Task: estimate the r2SCAN meta-GGA result for NbAs2 (niobium diarsenide) (C2/m).
Answer: mean distance from Nb to its 11 nearest neighbours 2.867 Å